DFT results

* SnGeSi₂O₈ [P3, No. 143], under biaxial strain of +0.8% in the (0001) plane: r2SCAN (0001) out-of-plane strain -0.247 %